Calculated properties

crystal & symmetry & system & method & energy relative to the unstrained cell [meV/atom] & mean in-plane stress, positive in tension [GPa] \\
\hline
trigonal Te & P3121 & -1% biaxial strain in the (0001) plane & PET-OMat-S (machine-learned potential) & 0.759 & -0.324 \\
GaAl2N3 & P-3m1 & +3.6% biaxial strain in the (10-10) plane, other dimensions held & DFT (LDA) & 42.95 & 20.82 \\